First-principles data

At the r2SCAN+rVV10 level, the reaction W-O + H2O → W-OH + H-O of one molecule with one W-O bond in amorphous WO3 (at one 1.69 Å bond picked as typical, with the attacked W bonded to 5 O, and the leaving O to 1 W, at the transition state) (remark: a learned potential made the glass; its cells are open ones, with large voids; the attacked bond doesn't fully break) shows a net Bader charge of the tungsten atom under attack of 3.07 e, an AIM charge on the departing oxygen atom of -0.97 e, a q_Bader(O of the molecule) of -1.26 e and a Bader effective charge of the H atom that undergoes transfer of 0.64 e.